Within r2SCAN+rVV10, the etch step (*Ge)3GeBr + Br2(g) → (*Ge)2GeBr2 + *GeBr (Br2 breaking the Ge-Ge back bond) on Ge(111), with one H on each top Ge atom (1.25 nm² cell) (remark: a ligand bridges two atoms, which the equation doesn't show; other bonds change too) is found to have a difference in zero-point vibrational energy between the product and the separated reactants of 0.01 eV. interstitial H in amorphous In-Ga-Zn oxide (In:Ga:Zn = 2:1:3) (162-atom sample no. 1, Fermi level at the conduction band minimum, against ½H2) was studied in HSE06 (relaxed in HSE06) (remark: a learned potential made the glass; the activation energy is too high, to judge by measurements), where its E$_f$ + E$_m$ (lowest formation energy, long-range migration barrier), q = +1 equals -0.01 eV. A P substitutional on Al in tetragonal GaAlSb$_2$ (P$\bar{4}$m2) (ordered alloy) was studied in hybrid DFT (HSE06) (remark: spin-orbit coupling matters here, and is left out), where its (+2/+1) CTL above the VBM equals 0.35 eV, its (+2/+1) CTL below the CBM equals 0.74 eV, its (+1/0) CTL above the VBM equals 0.70 eV and its (+1/0) CTL below the CBM equals 0.39 eV. A surface F atom (bonded to Si of the adsorbate; 0.1 Å above the adsorbate-free surface's top heavy atom) beside reacted Si2H6 (split into H4Si (with no bond to the surface) and FH2Si (with F from the slab, on Si)) on Si(100)-(2×1):F with F–Si–Si–F dimers (at a coverage of 0.85/nm²) was studied in r2SCAN ΔSCF on r2SCAN+rVV10 geometries (remark: its lab check passed, but had no case like this; other products may be lower), where its F 1s binding energy (referenced to the vacuum level of the adsorbate-free surface, calibrated to one measured line) equals 691.91 eV. Within r2SCAN+rVV10, the reaction Si-CH3 + HBr → Si-Br + CH4 of one molecule with one Si-CH3 bond in organosilica glass (SiCOH) with equimolar CH3 and Si (model composition Si$_{22}$C$_{22}$O$_{33}$H$_{66}$) (at a representative bond of 1.84 Å, the attacked Si has O at 1.62, 1.63 and 1.63 Å and C at 1.84 Å, the leaving C has 3 H and 1 Si at angles of 111°, 111°, 111° to the bond) (remark: this method missed its lab check on reaction energies; the glass is a bond-switching model) is found to have a ΔE$_r$ (free gas + empty glass → reacted glass + free gaseous byproduct, < 0 if favorable) of -1.02 eV. Si replacing Hf near the interface of an amorphous HfO$_2$ layer on amorphous InGaZnO$_4$ (2.6 Å from interface 1 on the amorphous HfO$_2$ side) was studied in HISS (remark: one site in one model; shallow levels aren't counted; includes a wider rearrangement of the stack), where its stable charge state at the VBM of amorphous InGaZnO$_4$ equals 2 e and its stable charge state at the CBM of amorphous InGaZnO$_4$ equals 0.00 e. A C atom (bonded to 3 H and C; one of 4 alike) of intact adsorbed Hf(NEtMe)4 on clean TiN(100) slab (at a coverage of 0.56/nm²) was studied in r2SCAN on r2SCAN+rVV10 geometries (remark: the hole is probably overscreened in this small cell; a charge-transfer final state, so the main line may lie higher), where its Bader charge on C in the core-hole state, including the charge of the hole equals -1.15 e and its Bader electron gain ΔN of the adsorbate in response to core ionization (overestimates the transferred charge) equals 0.67. Within DFT (r2SCAN), a N–N defect pair ($\mathrm{N_{O}}$–$\mathrm{N_{O}}$) in A-type La$_2$O$_3$ (charge +3, at a 4-fold site of O, C2h symmetry, local vibrational mode: the only one, mainly a stretch of N-N) is found to have a fractional contribution of one of the defect's two nitrogen atoms to the kinetic energy of the mode of 0.50, a modal KE fraction on the other defect N of 0.50 and an inclination to the c axis of the motion of the other atom of the defect's nitrogen pair of 58 deg. Within PW6B95-D3(BJ)//ωB97X-D3(BJ), the gas-phase addition MoO$_2$(pentane-2,4-dionato)2 + HCHO → Mo(HCOO)(pentane-2,4-dionato)2(OH) (acac: acetylacetonate) (remark: not checked against measurements) is found to have a Δ$_r$H(298 K) of -102.0 kJ mol⁻¹. BAs (F-43m) with Zn on 3.12% of the B sites (1.1×10²¹ cm⁻³) (periodic array of neutral dopants, at the undoped r2SCAN lattice, no spin-orbit coupling) was studied in DFT (r2SCAN) (remark: not checked against measurements), where its depth of the Fermi level below the VBM (pristine host, same hole density, compensating jellium) equals 0.390 eV. A free-standing 0.56 nm diameter [111] nanowire of OsSi (Pm-3m) (10 atoms per repeat, as Os5Si5) was studied in RPBE on rescaled r2SCAN geometries (remark: partly reconstructed from the ideal cut; its moments gain little, and may vanish with more k-points), where its largest local magnetic moment on any atom equals 0.64 μ_B, its algebraically smallest magnetic moment on any atom (largest moment defined as positive) equals -0.01 μ_B and its net magnetic moment per 10-atom cell (sum of atomic moments) equals 1.66 μ_B. Within LAK on r2SCAN geometries, an O atom (neighbours Ga at 1.84 Å (which has 4 O), Zn at 1.94 Å (4 O), Zn at 2.20 Å (5 O), Zn at 2.40 Å (5 O); 3.26 Å from the defect) at an O vacancy (charge +2; the missing O was bonded to 2 In and 2 Zn; nearest metals Zn at 2.4 Å, In at 2.6 Å, Zn at 2.6 Å, In at 2.7 Å and In at 3.3 Å) in a-InGaZnO (In:Ga:Zn = 5:1:3) (remark: such values missed their lab check; a learned potential made the glass; includes a lasting rearrangement of the glass) is found to have a ¹⁷O NMR quadrupolar coupling parameter C_Q of 2.89 MHz and an asymmetry parameter η of the electric field gradient tensor of 0.66. Within r2SCAN with HSE06 band edges + a polaron self-interaction correction, Ta at an interstitial site in orthorhombic Si$_2$CN$_4$ (Aea2) (atoms exchanged with reservoirs of the pure elements) (remark: a lower state may be missing; not checked against measurements) is found to have an E$_{form}$ (E$_F$ at midgap) of 2.14 eV and a stable charge state q at midgap E$_F$ of 0.00 e. wurtzite Zn$_{0.67}$Mg$_{0.33}$O with 4.17% of the anions replaced by Se (fully relaxed, single Zn$_{32}$Mg$_{16}$O$_{46}$Se$_2$ SQS) was studied in DFT (r2SCAN) (remark: not checked against measurements), where its ε$_{11}$^S (static, ⊥ c) equals 7.67 and its static dielectric constant along c at fixed strain equals 8.85. Within r2SCAN molecular dynamics, one impact of a neutral 25 eV O atom on β-phase Si$_3$N$_4$(0001), clean and reconstructed (perpendicular incidence, aimed at a spot 0.1 Å from the uppermost Si, trajectory missing an Si 0.6 Å below the top by 0.10 Å and an N at the top by 1.66 Å, substrate temperature 0 K) (remark: not checked against measurements; one trajectory, not a mean) is found to have a kinetic energy retained by the reflected oxygen of 2.97 eV, a fraction of incident energy retained by the reflected O of 11.9 %, an O reflection angle (from the surface normal) of 39 deg and a θ$_{scat}$ of reflected O (measured from the incident direction) of 141 deg. NH$_2$/NH$_3$-terminated GaN(0001) (3:1, one ligand on every top Ga) after NH$_2$-to-Br exchange at 2.9 sites/nm² (A = 1.05 nm² per surface cell) was studied in r2SCAN+rVV10 (remark: a rebuilt layer, which a real surface needn't reach; the polar slab has an unscreened field), where its mean Bader charge before modification of surface Ga bonded to 1 Br of the added atoms equals 1.67 e, its mean QTAIM (Bader) atomic charge of surface Ga in the modified surface, 1 added Br attached equals 1.61 e, its initial mean bond distance to back-bonded N neighbours, intact bonds, for surface Ga that takes up 1 added Br equals 1.949 Å and its d$_{bb}$(Ga–N), mean over intact back bonds, after modification, surface Ga bonded to 1 added Br equals 1.923 Å. Within HSE06 on r2SCAN geometries, an In atom (bonded to 5 O; 3.10 Å from the defect) at an O vacancy (charge +2; the missing O was bonded to 1 In, 1 Ga and 1 Zn; nearest metals Zn at 2.7 Å, Zn at 2.7 Å, Ga at 2.8 Å, In at 3.1 Å and Ga at 3.6 Å) in a-InGaZnO (In:Ga:Zn = 2:1:2) (remark: such values missed their lab check, which had only other elements; a learned potential made the glass; includes a lasting rearrangement of the glass) is found to have a ¹¹⁵In quadrupolar coupling constant C_Q of 263 MHz. Within DFT (r2SCAN), (111) cleavage through a layer of substitutional Ta on Rh sites in cubic Rh (Fm$\bar{3}$m) (Ta at the cleaved surface after relaxation, Ta areal density 4.0 nm⁻², i.e. 1 per 4 in-plane primitive cells, uncharged cell, interlayer spacing 2.19 Å at the cut) (remark: r2SCAN probably overstates the clean faces' magnetism) is found to have a WF (of the face with Ta) of 5.06 eV. Within HSE06 ΔSCF on r2SCAN+rVV10 geometries, a Cl atom (bonded to W; Cl-W 2.29 Å) of intact adsorbed WOCl4 on bare α-Al2O3(0001) (coverage 0.73 per nm²) (remark: not checked against measurements; partly dissociated, with a bond stretched by over 18%; at best metastable, as a reacted form is lower; a bond of the surface opens; less sure, as electrons probably drifted into a level that the hole pulls down) is found to have a chemical shift ΔE$_b$ of the chlorine 2p3/2 binding energy relative to chlorine bonded to tungsten in WOCl$_4$ vapour of -1.47 eV. Within rev-vdW-DF2, the reaction Al(CH3)* → Al* + CH3* on Al-terminated Al3Ta(110) precovered with 17.2 Al per nm² (lateral cell area: 1.4 nm²) (remark: this method missed its lab check on clean surfaces' barriers; the saddle has no imaginary mode on a rigid slab) is found to have an activation barrier relative to the adsorbed reactant of 0.75 eV and a difference in gas-referenced transition-state energy between the covered and clean surfaces (covered − clean) of 0.05 eV. Within rev-vdW-DF2, CH$_2$C(O)CHCCH* → CH$_2$CCHCCH* + O* on Al-precovered Al/Ir-terminated IrAl(110) (11.7 Al/nm²) (lateral cell area: 1.02 nm²) (remark: this method missed its lab check on clean surfaces' barriers) is found to have a difference in gas-referenced transition-state energy between the covered and clean surfaces (covered − clean) of -0.91 eV. Within DD-r2SCAN + one-dimensional multiphonon theory with HSE06 coupling, a vacancy–Sr defect pair ($\mathrm{v_{O}}$–$\mathrm{Sr_{Hf}}$) in monoclinic HfO$_2$ (3-fold Hf-coordinated O site, mean distance 2.08 Å, total magnetic moment 1 μB for q = +1 and 0 μB for q = 0) (remark: one charge is never the lowest (negative U); the host also self-traps holes; from an extrapolated curve; near or past the s-wave limit, so it only shows fast capture; such values missed their lab check badly, and real capture can be far faster) is found to have a direct non-radiative multiphonon capture cross-section for holes at 300 K, defect initially in charge state 0 of 6.8e-14 cm². A Li–In defect pair ($\mathrm{Li_{Ga}}$–$\mathrm{In_{Ga}}$) in beta-Ga$_2$O$_3$ (C2/m) (charge -1, spin 1/2, on the Ga site with 4 O at a mean 1.84 Å and the Ga site with 6 O at a mean 2.00 Å, about C1 symmetry, nucleus: In with 6 O at 2.06 to 2.21 Å, part of the defect, 2.17 Å from the atom with the most spin) was studied in hybrid DFT (HSE06) (remark: the isotropic part lacks core polarization), where its indium-115 isotropic HFC constant equals -101 MHz and its anisotropic ¹¹⁵In hyperfine interaction constant b (A∥ = a + 2b) equals -3.21 MHz. the gas-phase abstraction Ti(N(CH3)2)3Cp + CH3 → Ti(CH3NCH2)(N(CH3)2)2Cp + CH4 was studied in transition-state theory with Eckart tunneling on ωB97M-V//ωB97X-D3(BJ) (remark: not checked against measurements), where its log10 of the fraction of collisions leading to reaction at 100 °C (high-pressure limit) equals -8.5, its log10 of the fraction of collisions leading to reaction at 200 °C (high-pressure limit) equals -7.7, its log10 of the fraction of collisions leading to reaction at 300 °C (high-pressure limit) equals -7.2 and its log10 of the fraction of collisions leading to reaction at 400 °C (high-pressure limit) equals -6.8. Within DFT (r2SCAN), Zn$_2$SnO$_4$ (P$_{4122}$) doped with Mo on 6.25% of the Sn sites (7.7×10²⁰ cm⁻³) (periodically doped with neutral impurities, r2SCAN cell parameters from before doping, excluding SOC) (remark: not checked against measurements) is found to have an average majority-spin Mo d-level energy in the conduction band above the valence-band edge of 2.71 eV, a lower band edge of the majority-channel Mo d resonance in the conduction band with respect to the VBM of 2.61 eV, an E$_{top}$(majority-spin Mo d, CB) − E$_{VBM}$ of 2.75 eV, an occupation of the majority-spin Mo d level in the conduction band of 0.0 % and a Mo weight of the majority-spin Mo d level in the conduction band of 71 %. A Zn atom (neighbours O at 1.94, 1.95, 1.99 and 2.04 Å; nearest metal Zn at 2.76 Å; 2.49 Å from the defect) at interstitial H (charge +1; as a hydroxyl; nearest metals Zn at 2.2 Å, Zn at 2.4 Å, Zn at 2.5 Å, Zn at 2.6 Å and Zn at 3.0 Å) in amorphous In-Zn mixed oxide with a molar In-to-Zn ratio of 1:5 was studied in HSE06 ΔSCF on r2SCAN geometries (remark: not checked against measurements; a learned potential made the glass; includes a lasting rearrangement of the glass; without the cell's charged background, about 0.2 eV higher per unit of positive charge), where its E$_B$(Zn 2p) − ⟨E$_B$(Zn 2p, defect-free film)⟩ equals 0.32 eV. A surface Si atom (bonded to 4 Ni and Si, and to Ta of the adsorbate; 0.1 Å above the adsorbate-free surface's top heavy atom) beside reacted TaF5 (split into F4Ta (on Si) and F (on Si)) on clean (010) face of orthorhombic NiSi (Pnma, shortest axis b) (at a coverage of 0.89/nm²) was studied in r2SCAN on r2SCAN+rVV10 geometries (remark: the thin slab distorts; the surface is metastable, as it has a lower form; other products may be lower), where its ground-state partial charge on Si from Bader analysis equals 0.12 e and its Bader charge on Si in the core-hole state, including the charge of the hole equals -0.70 e. Within DFT (r2SCAN), a vacancy–B defect pair ($\mathrm{v_{O}}$–$\mathrm{B_{Be}}$) in wurtzite BeO (charge +1, atom: B with 3 O at 1.53 Å, part of the defect) is found to have a ground-state q$_{Bader}$(B) of 0.99 e. Within hybrid DFT (HSE06), a Ti–F defect pair ($\mathrm{Ti_{Mg}}$–$\mathrm{F_{O}}$) in cubic MgO (Fm$\bar{3}$m) (lowest formation energy configuration for each q) (remark: the pair may not be bound; not checked against measurements) is found to have a (+2/+1) CTL above the VBM of 4.26 eV, a dε(+2/+1)/dP, referenced to the VBM of -4 meV/GPa and a pressure coefficient of the (+2/+1) transition level relative to the conduction band, as depth below the CBM of 68 meV/GPa. Within r2SCAN+rVV10 on rescaled r2SCAN geometries, Br at an interstitial site in cubic PtAl$_2$ (Fm$\bar{3}$m) (Br pushes one Pt aside and takes its lattice position, HBr/H$_2$ atmosphere at 1 bar of each gas, barring compound formation) (remark: not checked against measurements; the lowest interstitial has a host atom off its site, which may take a high barrier to reach; in the undisturbed crystal it would dissolve less, bind to vacancies much more strongly and perhaps move faster) is found to have a log₁₀ solubility of Br (Br/host atomic ratio) at 100 °C of -24.0, a log₁₀ solubility of Br (Br/host atomic ratio) at 400 °C of -15.2 and a log₁₀ solubility of Br (Br/host atomic ratio) at 800 °C of -11.0. An O atom (bonded to 4 In; 3.11 Å from the defect) at interstitial H (charge -1; as H on metal; nearest metals In at 1.8 Å, Ga at 2.5 Å, Ga at 2.8 Å, Ga at 2.9 Å and Ga at 3.0 Å) in amorphous In-Ga mixed oxide with a molar In-to-Ga ratio of 2:1 was studied in DFT (r2SCAN) (remark: such values missed their lab check; a learned potential made the glass; usually not the lowest form at this charge; includes a lasting rearrangement of the glass), where its ¹⁷O NMR quadrupolar coupling parameter C_Q equals 1.58 MHz and its asymmetry parameter η of the electric field gradient tensor equals 0.53. gaseous V(tBu)Cl3 (name: (tert-butyl)trichlorovanadium) was studied in PBE0-D3(BJ)//ωB97X-D3(BJ) (remark: not checked against measurements), where its first vertical ionization energy equals 8.47 eV, its adiabatic IE with rearrangement upon ionization equals 8.01 eV, its VEA equals 2.49 eV, its adiabatic EA (anion rearranges during geometry optimization) equals 3.13 eV and its VDE of the rearranged anion equals 3.57 eV.